First-principles data

Task: estimate the r2SCAN+rVV10 result for BiRuO4 in C2/c, no. 15.
Answer: formation energy from the elements -1.3 eV per atom

Task: estimate the r2SCAN+rVV10 result for PdCu2Sb2 in C2/m, no. 12.
Answer: magnetic moment per atom 0.0 μB/atom

Task: estimate the DFT (HSE06) result for LiFeCr4S8 in F-43m, no. 216 (start: HSE06).
Answer: Eg (HSE06 starting point for G₀W₀) 1.45 eV

Q: What does r2SCAN+U give for NiMnSc2O6 in R3, no. 146?
A: The shear modulus is 85 GPa and the tensile modulus is 221 GPa.

Q: What does DFT-r2SCAN give for Li5NbO4 in P2/c, no. 13?
A: The magnetic moment per atom is 0.0 μB/atom.

Q: What does r2SCAN+rVV10 give for Mo5P3 in Pnma, no. 62?
A: The mass per unit volume is 8.37 g/cm^3, the E_hull (compound itself excluded from the hull) is 124 meV per atom, the atomization energy per atom is 5.51 eV per atom and the DOS at the Fermi level is 0.82 per eV per atom.

Task: estimate the DFT-r2SCAN result for SmRu2Al10 in Cmcm, no. 63 (remark: 4f moments left out).
Answer: magnetic moment per atom 0.0 μB/atom

Task: estimate the G0W0 with the Bethe-Salpeter equation (from r2SCAN) result for RbBaNbO4 in P4/nmm, no. 129 (remark: estimated for the indirect exciton, with the direct one at 3.04 eV).
Answer: computed G0W0+BSE optical gap 2.82 eV

Task: estimate the HSE06+D3 result for Ag2ZnCoS3 in Cc, no. 9.
Answer: magnetic moment per atom 0.0 μB/atom

Task: estimate the DFT-PBEsol result for ZrNb3Fe8 in P3m1, no. 156.
Answer: shear modulus 98 GPa and tensile modulus 252 GPa

Q: What does r2SCAN+rVV10 give for SbB2O3F3 in P-1?
A: The V/N is 12 A^3/atom.

Task: estimate the DFT-r2SCAN result for CsKCoH3 in C2/m, no. 12.
Answer: computed energy band gap 0.4 eV